PET-OMat-S+D3(BJ) (machine-learned potential) predicts that C5H10N2Te2 (space group C2/c) has a volume of 10.5 Å³ per atom. GGA-PBEsol gives BiMoN3 (space group Ama2) (-2% uniaxial strain along [100]) a volume of 15.3 Å³ per atom. GGA-PBEsol predicts that BaCuSb (space group P63/mmc) (ε_biax = +1.5% in the (10-10) plane) has an energy relative to the unstrained cell of 3.358 meV/atom and a mean in-plane stress, positive in tension of 1.341 GPa. WC gives Ta2Zn (space group Fmmm) a reflectance at 589 nm of 54.09 %, a refractive index at 589 nm of 3.036, an extinction coefficient at 589 nm of 3.188, a refractive index at 193 nm of 1.384 and an extinction coefficient at 193 nm of 2.567.